DFT results

Compound & Space group & Theory & Volume [Å³/atom] \\
\hline
monoclinic BeCuGaS$_3$ & #8 & PBEsol+D3(BJ) & 16.6 \\
tetragonal Ca$_2$IrInN & #123 & rev-vdW-DF2 & 19.9 \\